{"formula": "B2 C1 Li2 Y1", "sg": "#139", "xc": "LAK", "electronic density of states near the Fermi level (within about 0.2 eV) [states/eV per atom]": 0.274}
{"formula": "CdSnS2", "sg": "P4/mmm", "xc": "PW91", "electronic density of states near the Fermi level (within about 0.2 eV) [states/eV per atom]": 0.170}
{"formula": "layered perovskite Sr2MoO4", "case": "at a pressure of 6 GPa", "xc": "DFT (PBEsol)", "electronic density of states near the Fermi level (within about 0.2 eV) [states/eV per atom]": 0.335}
{"formula": "Ce1 Ni1 Si2", "sg": "#63", "case": "ε_biax = -2% in the (001) plane", "xc": "DFT (r2SCAN)", "electronic density of states near the Fermi level (within about 0.2 eV) [states/eV per atom]": 0.842}
{"formula": "Co2 Pd1", "sg": "#164", "xc": "DFT (PBEsol)", "electronic density of states near the Fermi level (within about 0.2 eV) [states/eV per atom]": 0.849, "average vF [10⁵ m/s]": 3.827, "spin polarisation of the electronic states near the Fermi level [%]": -59.45, "maximum spin magnetic moment on a single atom [μB]": 1.751}
{"formula": "β-LiPb", "sg": "Pm-3m", "xc": "DFT (r2SCAN)", "electronic density of states near the Fermi level (within about 0.2 eV) [states/eV per atom]": 0.326, "average vF [10⁵ m/s]": 14.71}
{"formula": "L12 NbCo3", "sg": "#221", "xc": "DFT (PBE)", "electronic density of states near the Fermi level (within about 0.2 eV) [states/eV per atom]": 0.995, "average vF [10⁵ m/s]": 2.553, "VRH shear modulus G [GPa]": 135.0, "Hill-averaged Young's modulus [GPa]": 341.5, "C11 [GPa]": 371.9, "C12 [GPa]": 177.8}
{"formula": "Tc2Al", "sg": "I4/mmm", "case": "-2.25% uniaxial strain along [001], other dimensions held", "xc": "DFT (r2SCAN)", "electronic density of states near the Fermi level (within about 0.2 eV) [states/eV per atom]": 0.517, "average vF [10⁵ m/s]": 4.601, "E_strained − E_unstrained [meV per atom]": 8.036, "uniaxial stress (+ tensile, − compressive) [GPa]": -7.701}
{"formula": "AuIn2", "sg": "Fm-3m", "xc": "DFT (LDA)", "electronic density of states near the Fermi level (within about 0.2 eV) [states/eV per atom]": 0.335, "average vF [10⁵ m/s]": 11.79}
{"formula": "Ag1 Al1 Li2", "sg": "#216", "xc": "rev-vdW-DF2", "electronic density of states near the Fermi level (within about 0.2 eV) [states/eV per atom]": 0.321, "average vF [10⁵ m/s]": 10.07}
{"formula": "I1 P1 W1", "sg": "#187", "xc": "DFT (PBE)", "electronic density of states near the Fermi level (within about 0.2 eV) [states/eV per atom]": 0.626}
{"formula": "Cr1 N2 Ti1", "sg": "#166", "case": "at a pressure of 1.5 GPa", "xc": "DFT (PBEsol)", "electronic density of states near the Fermi level (within about 0.2 eV) [states/eV per atom]": 0.311, "average vF [10⁵ m/s]": 4.936, "spin polarisation of the electronic states near the Fermi level [%]": -36.79, "maximum spin magnetic moment on a single atom [μB]": 2.173}
{"formula": "As2 C1 Ca3 Zr1", "sg": "#187", "xc": "DFT (LDA)", "electronic density of states near the Fermi level (within about 0.2 eV) [states/eV per atom]": 0.416}
{"formula": "ordered Hf0.5Zr0.5SeTe", "sg": "#6", "case": "under uniaxial strain of +1% in the [010] direction", "xc": "DFT (LDA)", "electronic density of states near the Fermi level (within about 0.2 eV) [states/eV per atom]": 0.200}
{"formula": "Ag1 Al1 Cu1 Pt1", "sg": "#47", "case": "under uniaxial strain of +2.4% in the [001] direction", "xc": "DFT (PBEsol)", "electronic density of states near the Fermi level (within about 0.2 eV) [states/eV per atom]": 0.372}
{"formula": "In1 Li2 Sn1", "sg": "#225", "xc": "DFT (PBEsol)", "electronic density of states near the Fermi level (within about 0.2 eV) [states/eV per atom]": 0.292}
{"formula": "Mo1 N2 Zr1", "sg": "#164", "case": "at a pressure of 7.5 GPa", "xc": "DFT (r2SCAN)", "electronic density of states near the Fermi level (within about 0.2 eV) [states/eV per atom]": 0.297}
{"formula": "ordered NiSi0.5Ge0.5", "sg": "#26", "xc": "DFT (PBEsol)", "electronic density of states near the Fermi level (within about 0.2 eV) [states/eV per atom]": 0.279}
{"formula": "Sn1 Ti1", "sg": "#194", "xc": "SCAN", "electronic density of states near the Fermi level (within about 0.2 eV) [states/eV per atom]": 0.382, "average vF [10⁵ m/s]": 2.637}
{"formula": "C1 Ru3", "sg": "#63", "case": "at a pressure of 6 GPa", "xc": "r2SCAN+rVV10", "electronic density of states near the Fermi level (within about 0.2 eV) [states/eV per atom]": 0.884}
{"formula": "rock salt zirconium(III) nitride", "xc": "optB86b-vdW", "electronic density of states near the Fermi level (within about 0.2 eV) [states/eV per atom]": 0.329, "average vF [10⁵ m/s]": 10.25}
{"formula": "Ge1 Mg1 Tl1", "sg": "#186", "xc": "DFT (PBE)", "electronic density of states near the Fermi level (within about 0.2 eV) [states/eV per atom]": 0.435}
{"formula": "Al1 La1 Nb1 O6 Pb1", "sg": "#216", "case": "ε_biax = +1% in the (111) plane", "xc": "DFT (PBE)", "electronic density of states near the Fermi level (within about 0.2 eV) [states/eV per atom]": 0.539, "E_strained − E_unstrained [meV per atom]": 1.351, "average in-plane normal stress (+ tensile, − compressive) [GPa]": 1.951}
{"formula": "IrNiSi4", "sg": "R-3m", "case": "at 2 GPa", "xc": "RPBE", "electronic density of states near the Fermi level (within about 0.2 eV) [states/eV per atom]": 0.212}
{"formula": "copper thiogallate (CuGaS2)", "sg": "#123", "case": "under uniaxial strain of -1.6% in the [001] direction", "xc": "DFT (LDA)", "electronic density of states near the Fermi level (within about 0.2 eV) [states/eV per atom]": 0.347, "average vF [10⁵ m/s]": 7.345, "E_strained − E_unstrained [meV per atom]": 2.586, "uniaxial stress (+ tensile, − compressive) [GPa]": -3.591}
{"formula": "Sn2Si3C2Ge3", "sg": "R3m", "case": "-2.4% biaxial strain in the (0001) plane", "xc": "DFT (PBE)", "electronic density of states near the Fermi level (within about 0.2 eV) [states/eV per atom]": 0.200, "E_strained − E_unstrained [meV per atom]": 12.47, "average in-plane normal stress (+ tensile, − compressive) [GPa]": -3.741}
{"formula": "In2 N2 Pb3 Zr3", "sg": "#115", "xc": "DFT (LDA)", "remark": "doubtful", "electronic density of states near the Fermi level (within about 0.2 eV) [states/eV per atom]": 0.383}
{"formula": "NbSn2STe4Se", "case": "sheet", "xc": "revPBE", "remark": "doubtful", "electronic density of states near the Fermi level (within about 0.2 eV) [states/eV per atom]": 0.263}
{"formula": "As1 Se4 V1", "sg": "#187", "xc": "optB88-vdW", "electronic density of states near the Fermi level (within about 0.2 eV) [states/eV per atom]": 0.373, "spin polarisation of the electronic states near the Fermi level [%]": -26.37, "maximum spin magnetic moment on a single atom [μB]": 0.941}
{"formula": "Fe1 Pb2 Si2 Ta1", "sg": "#12", "xc": "WC", "electronic density of states near the Fermi level (within about 0.2 eV) [states/eV per atom]": 0.590, "spin polarisation of the electronic states near the Fermi level [%]": -24.05, "maximum spin magnetic moment on a single atom [μB]": 2.448}
{"formula": "Ag1 Bi1 Cu1 Ni1", "sg": "#216", "xc": "DFT (r2SCAN)", "electronic density of states near the Fermi level (within about 0.2 eV) [states/eV per atom]": 0.349, "average vF [10⁵ m/s]": 6.397}
{"formula": "Mn1 Si1 Sr1", "sg": "#129", "xc": "DFT (PBEsol)", "electronic density of states near the Fermi level (within about 0.2 eV) [states/eV per atom]": 0.713, "spin polarisation of the electronic states near the Fermi level [%]": -18.32, "maximum spin magnetic moment on a single atom [μB]": 2.088}